First-principles data

compound & space group & system & method & remark & result \\
\hline
bond scission of adsorbed COOH that gives CO₂* and H* on platinum (111) & - & - & r²SCAN+rVV10//rev-vdW-DF2 & the same calculation in rev-vdW-DF2 missed its lab check & activation barrier from the adsorbed reactant 0.90 eV \\
amorphous InGaZnO₄ (a-InGaZnO₄) & - & In atom (bonded to 5 O; to 6 O without the defect; 2.09 Å from the defect) at an O vacancy (charge 0; the missing O was bonded to 3 In and 1 Ga; nearest metals In at 1.5 Å, In at 2.1 Å, Ga at 2.5 Å, In at 2.8 Å and Ga at 3.5 Å) & HSE06 on r²SCAN geometries & such values missed their lab check, which had only other elements; a learned potential made the glass & quadrupole coupling C_Q of ¹¹⁵In 196 MHz \\
pair of neutral Tc and Au atoms in vacuum & - & lowest electronic state found, head-on collision, by centre-of-mass energy & scalar-relativistic PBE0 & not checked against measurements & distance of closest approach (at 1 eV) 1.982 Å; distance of closest approach (at 3 eV) 1.889 Å; distance of closest approach (at 10 eV) 1.703 Å; distance of closest approach (at 30 eV) 1.474 Å; distance of closest approach (at 100 eV) 1.203 Å; distance of closest approach (at 300 eV) 0.970 Å \\
zincblende AsGa & - & substitutional P impurity at the Ga site (P(Ga)), charge +1, 1 unpaired electron, no free-carrier scattering & PBEsol (partly with r²SCAN force constants) + T-matrix and Boltzmann transport & the same calculation in r2SCAN missed its lab check on dopants that give free carriers; the defect's scattering is probably a little low; leaves out scattering by the defect's spin or reorientation; from a small supercell, whose images affect the defect strongly & lattice thermal conductivity at 300 K (1e17 defects/cm³) 35.9 W/(m K); lattice thermal conductivity at 300 K (1e18 defects/cm³) 35.2 W/(m K); lattice thermal conductivity at 300 K (1e19 defects/cm³) 30.9 W/(m K); lattice thermal conductivity at 300 K (1e20 defects/cm³) 18.9 W/(m K); lattice thermal conductivity at 300 K (1e21 defects/cm³) 7.27 W/(m K) \\
Rh & Fm3̄m & freestanding 2.28 nm (100) film, 12 atomic layers & RPBE on rescaled r²SCAN geometries & this method missed its lab check on elements' work functions & work function 4.89 eV \\
a-In–Ga–Zn–O with cation ratio In:Ga:Zn = 2:1:1 & - & O atom (neighbours In at 2.03 Å (which has 6 O), In at 2.06 Å (5 O), In at 2.16 Å (6 O)), defect-free, quenched sample 4, 1 eV broadening, energy scale calibrated to ZnO's measured peak & LAK with a full core hole on r²SCAN geometries & not checked against measurements; a learned potential made the glass & peak cross-section of the O K-edge absorption (1st of 3 peaks) 0.79 Mb; peak cross-section of the O K-edge absorption (2nd of 3 peaks) 0.72 Mb; peak cross-section of the O K-edge absorption (3rd of 3 peaks) 0.66 Mb \\
first transition state in the aqueous cleavage of the B-F bond of [B(OH)2F-F]⁻ by water (helped by HF) & - & 3 further explicit waters, etchant at 1 mol/L, dissociative path; at this point: B-F breaks and H transfer & B3LYP-D4/C-PCM & - & B-F distance (bond to the leaving group) 2.004 Å; magnitude of the imaginary frequency 244 cm-1 \\
otherwise H-covered 4H-SiC(0001) with bilayer steps & - & reaction BH2* → BH* + H* (decomposition of an adsorbed fragment; the group's H moves to a surface C atom that is two bonds from its site) at two neighbouring atoms of a step's edge (C-BH2 and bare C), 2.62 nm² cell & transition-state theory on rev-vdW-DF2//r²SCAN+rVV10 & r2SCAN+rVV10 missed its lab check on barriers & log10 of the rate constant of crossing the barrier in s⁻¹ (1100 °C) 10.4; log10 of the rate constant of crossing the barrier in s⁻¹ (1350 °C) 10.8; log10 of the rate constant of crossing the barrier in s⁻¹ (1600 °C) 11.1 \\
clean MgO(100) surface & - & surface Mg atom (bonded to 5 O, and to O of the adsorbate; 0.1 Å above the adsorbate-free surface's top heavy atom) beside intact adsorbed EtOH, coverage 0.71 per nm² & r²SCAN+rVV10 & - & shortest bond length Mg-O 2.07 Å; longest bond length Mg-O 2.19 Å; bond length Mg-O (to the adsorbate) 2.18 Å \\
amorphous ternary oxide containing indium and gallium in a mole ratio of 1 to 1 & - & Ga atom (neighbours O at 1.82, 1.83 and 1.90 Å; nearest metal Ga at 3.15 Å; 1.87 Å from the defect) with the most spin in its sphere at an O vacancy (charge +1; the missing O was bonded to 3 Ga; nearest metals Ga at 1.9 Å, Ga at 2.1 Å, Ga at 2.3 Å, Ga at 3.3 Å and In at 3.4 Å) & r²SCAN & a learned potential made the glass; the structure isn't a minimum in HSE06; it may ionize in a larger cell; this form is never the stable one in HSE06 & net s spin on the atom (in its PAW sphere) 0.085 electrons; net p spin on the atom (in its PAW sphere) 0.087 electrons; net d spin on the atom (in its PAW sphere) 0.009 electrons \\
diamond cubic Si & - & substitutional Mg atom (Mg(Si)), net spin 3 μB at charge +1 and 2 μB at charge 0 & HSE06 & the spin is unsure & mass-weighted displacement ΔQ between the charge states (+1/0) 1.31 amu^½ Å; largest displacement of an atom between the charge states (+1/0) 0.12 Å \\
Si at a (112̄4)[11̄00] STGB in hcp Ru & - & interstitial, 1.55 solute atoms per nm² & LAK + Landauer transport & the same calculation in r2SCAN missed its lab check on pure metals' clean boundaries; may not be converged & specific resistance added to the clean boundary's -0.059 fΩ m²; specific resistance 0.690 fΩ m²; mean electron reflection probability 54.9 %; Landauer conductance per area 0.7965 ×10¹⁵ S/m² \\
bare TiN(100) & - & MoO2Cl2 adsorbed on a full inhibitor layer of butylphosphonic acid (bound by BuPO3H2 → PC4H10O3* + ½ H2; 5.6 per nm²), less one molecule per cell,, 1.78 nm² cell, gas at 10 Pa & transition-state theory on r²SCAN+rVV10 & not checked against measurements; the adsorbed precursor is ionized, so this holds only at about one per cell; with estimated vibrations & log10 of the equilibrium fractional coverage by the intact molecule, ignoring reactions (400 °C) -7.4 \\
clean α-Al₂O₃(0001) surface & - & C atom (in CH3Al; bonded to 3 H and Al) of reacted AlHMe2 (split into CH3Al (on O), H (on Al) and CH3 (on Al)), coverage 0.73 per nm² & PBEsol ΔSCF on r²SCAN+rVV10 geometries & its lab check passed, but had no case like this; other products may be lower & core-level C 1s binding energy (from the vacuum level of the adsorbate-free surface, calibrated to one measured line) 288.23 eV \\
solid Co(C13H15)2 (C13H15 has SMILES CC(C)(C)[c-]1ccc2ccccc21) & - & molecular crystal, space group P21/c, 2 formula units per primitive cell & rev-vdW-DF2 & - & mean Co-C bond length 2.112 Å; shortest intermolecular C-H contact 2.68 Å; shortest intermolecular H-H contact 2.18 Å; shortest intermolecular C-C contact 3.59 Å \\
Si₂W & I4/mmm & substitutional Ge impurity at the Si site (Ge(Si)) & r²SCAN & not checked against measurements & formation energy relative to that of Ge's most stable site (extreme W-rich limit, where a native defect costs no energy) 0.00 eV; formation energy relative to that of Ge's most stable site (extreme Si-rich limit, where a native defect costs no energy) 0.00 eV; formation energy relative to that of Ge's most stable site (chemical potentials midway between their two extremes) 0.00 eV \\
Si3N4 & - & recoiling Si atom, β-Si3N4 structure, bonded to 4 N, 182-atom cell at 0 K, kicked about 3° off [-1010], 55° from pointing at a bonded neighbour, on a line that passes 0.9 Å from the N atom 3.2 Å ahead, one trajectory after a recoil of 74 eV & r²SCAN & not checked against measurements & energy stored in the relaxed damage 16.95 eV \\
wurtzite-structure ZnO with 75% of its cation sites occupied by Mg & - & stress-free, one quasi-random Mg36Zn12O48 cell, single domain & r²SCAN & not checked against measurements & piezoelectric constant e33 1.66 C/m²; piezoelectric constant e31 -0.66 C/m²; piezoelectric constant e15 -0.41 C/m²; piezoelectric constant e31,f of a clamped film -1.71 C/m² \\
gas-phase dissociation PhOMe → Ph + OCH3 & - & parent molecule: anisole & CCSD(T)//ωB97X-D3(BJ) & not checked against measurements & bond dissociation energy at 0 K 4.33 eV \\
gaseous PMe2(SMe)⁺ & - & doublet, cation of: (methanethiolato)dimethylphosphine & ωB97X-D3(BJ) & - & P-C distance (center to ligand) 1.802 Å; P-S distance 2.017 Å; C-P-C angle 112 degrees; smallest C-P-S angle 107 degrees; largest C-P-S angle 114 degrees \\
HI* on Al/Ni-terminated NiAl(110) & - & - & rev-vdW-DF2 & this method missed its lab check; some starts fell apart, so it may be short-lived & adsorption energy (negative if bound) -0.36 eV \\
outward hopping of atomic O at the Ir(111) facet & - & the most weakly bound atom of an adsorbed layer of 10.3 O atoms/nm² (6 per cell), with the others left on the surface, from its most stable site up to 2.15 Å deep to that on the surface & RPBE + harmonic transition-state theory on rescaled rev-vdW-DF2 geometries and vibrations & not checked against measurements; the saddle leads to a state with a displaced host atom & log10 of the rate constant in s⁻¹ (200 °C) 11.3; log10 of the rate constant in s⁻¹ (300 °C) 11.6; log10 of the rate constant in s⁻¹ (400 °C) 11.9 \\
Sn_Ga-F complex near the a-Al₂O₃/a-InGaZnO₄ interface & - & 0.6 Å into the amorphous InGaZnO4 from interface 1 & HSE06 & one site in one model; includes a wider rearrangement of the stack; this method missed its lab check & transition level above valence band of amorphous InGaZnO4 (+2/0) 1.07 eV \\
an isolated pair of neutral Rh and Ba atoms & - & lowest electronic state found, positive if the Ba end is positive & scalar-relativistic r²SCAN & - & dipole moment (0.8 Å apart) 1.35 D; dipole moment (0.9 Å apart) -1.87 D; dipole moment (1 Å apart) 0.70 D; dipole moment (1.1 Å apart) 2.30 D; dipole moment (1.2 Å apart) 3.46 D; dipole moment (1.3 Å apart) 4.23 D \\